Calculated properties

r2SCAN gives ScZnRhO4 [Imma] an effective mass of electrons of 0.59 m_0.